Simulation summary

Task: estimate the r2SCAN+rVV10 result for a free-standing (101) film of 10 cation layers cut from polar orthorhombic (Pca21) HfO2 (polar axis c, bare) (remark: not checked against measurements; it may have no barrier to the lower form; only metastable).
Answer: cation interlayer distance d_7,8, counted from the positive polar face 1.870 angstrom, cation interlayer distance d_8,9, counted from the positive polar face 1.942 angstrom and cation interlayer distance d_9,10, counted from the positive polar face 1.598 angstrom

Q: What does r2SCAN+rVV10 give for a slab model of the orthorhombic Pca21 Hf$_{0.5}$Zr$_{0.5}$O$_{2}$ (001) surface (free-standing, 12 cation layers) (polar axis c, Hf and Zr in alternate planes, with 1 × (OH⁻ added on the positive face and H⁺ added on the negative face) per 26 Å² cell) (remark: not checked against measurements)?
A: The cation interlayer distance d_7,8, counted from the positive polar face is 2.527 angstrom, the cation interlayer distance d_8,9, counted from the positive polar face is 2.528 angstrom, the cation interlayer distance d_9,10, counted from the positive polar face is 2.525 angstrom, the cation interlayer distance d_10,11, counted from the positive polar face is 2.542 angstrom and the cation interlayer distance d_11,12, counted from the positive polar face is 2.499 angstrom.

Q: What does r2SCAN+rVV10 give for a slab model of the orthorhombic Pca21 ZrO$_{2}$ (111) surface (free-standing, 8 cation layers) (polar axis c, with 4 H2O taken up on each face and 1 × (H⁺ taken off on the positive face and H⁺ added on the negative face) per 46 Å² cell) (remark: not checked against measurements)?
A: The cation interlayer distance d_7,8, counted from the positive polar face is 2.956 angstrom.